Computed values

Zn₃Cu₂PdHf₃ (P6̄2m, #189) by PBEsol → DOS near EF (about ±0.4 eV) 0.672 states/eV per atom
monoclinic FeAsO4 (P21/c) by HSE06 (remark: not the ground state) → computed band-gap energy 3.8 eV
MnPbBr₄ (P2/m, #10), 2D sheet, 1 layer by rVV10 → largest single-site spin moment (m_max) 4.527 μB
InGa3P3Sb (P3m1), (11-20) surface, 10.1 Å film by LDA (remark: doubtful: it includes the strain energy of another functional's geometry) → surface energy per unit area 0.6 J/m2
Bi₂ZnSr₆ (P6̄2m, #189), (101̄0) slab, 22.9 Å film by BEEF-vdW → electron work function 2.8 eV
Ti2SiGe3 (C222), Sn substituting for Si, 1 in 6 by HSE06 → DOS near EF (about ±0.4 eV) 0.293 states/eV per atom
CaSrRb₂As₂ (P4̄m2, #115), S dopant on an As site (S_As), 1 in 8 by AM05 (remark: doubtful: it includes the strain energy of another functional's geometry) → substitution energy E_sub -0.7 eV
CuLaS₂ (Pnma, #62) by vdW-DF-C09 (remark: doubtful: it includes the strain energy of another functional's geometry) → ΔEf -1.5 eV per atom
CdS (R3m, #160), (112̄0) slab, 4.1 Å film by HSE12s → computed band-gap energy 3.3 eV [experiment: bulk CdS (wurtzite, P63mc): band gap 2.41 eV (direct)]
TiCsSeS₂ (P1̄, #2), (110) slab, 10.3 Å film by HSE06 → valence band maximum below the vacuum level 4.4 eV
Tl₃BS₃ (P2₁/m, #11), Br dopant on a S site (Br_S) (site 2 of 2), 1 in 12 by rVV10 (remark: doubtful) → substitution energy E_sub 0.5 eV
MgSnO2 (Pmm2) by LDA → ΔEf -2.1 eV per atom